1. Na3Sc(BO3)2 [P21/c]: r²SCAN ΔE_f -2.7 eV per atom
2. LiNiGa2 [Fm-3m]: r²SCAN ΔE_f -0.4 eV per atom